Formula & System & Method & Result \\
\hline
α-cristobalite SiO2(101) with 4.9 Q3 silanols (single Si-OH) per nm² & reaction O-H* + Fe(acac)3 → O-Fe(acac)2* + Hacac (first ligand exchange), 1.63 nm² slab cell & r2SCAN+rVV10 & ΔE_ZPE of adsorption, prior to reaction 0.00 eV; ZPE contribution to the overall reaction energy, with reactants and products both at infinite separation 0.01 eV \\
bare monoclinic HfO2(-111) & etch step Cl2(g) → Cl (on 1 Hf and 1 O) + Cl (on 1 Hf), with the surface's Hf-O parted (Cl2 breaking its Cl-Cl bond), 1.31 nm² cell & r2SCAN+rVV10 & zero-point vibrational energy correction to the adsorption energy before reaction 0.03 eV; zero-point energy correction to the reaction energy, from separated reactants to product 0.04 eV \\